* Ba2BiSbO6 (R-3): r²SCAN calculated E_gap 2.30 eV
* NbS (P-6m2), +0.75% uniaxial strain along [1-100]: HSE calculated E_gap 0.00 eV
* IrCo6Ni5 (Cmmm): HSE12 calculated E_gap 0.00 eV
* CrZnO2 (R-3m): GGA-PBEsol calculated E_gap 0.00 eV
* Al5 Pb1 Ru6 (Cmmm): mBEEF calculated E_gap 0.00 eV
* Cs2 Ge1 Sn1 Sr1 Te4 (Cm), on the lattice of Cs2SrSnGeSe4: evGW0@r²SCAN calculated E_gap 1.56 eV
* Br1 Ge1 La1 O2 (I4mm): r²SCAN calculated E_gap 2.50 eV
* C6H6Se6 (P21/c): HSE06+D3(BJ) calculated E_gap 2.91 eV
* C3 Hf2 O1 Zr2 (R-3m): SOGGA11 calculated E_gap 0.00 eV
* Co1 Cu3 Sc4 (P4/mmm), -1.2% biaxial strain in the (001) plane: GGA-PBEsol calculated E_gap 0.00 eV
* Y3MnAl3SiGe (P-6), no spin: HSE calculated E_gap 0.00 eV
* ordered AgGaS0.5Se1.5 (P1), P1 order with 58% unlike pairs: GGA-PBEsol calculated E_gap 0.00 eV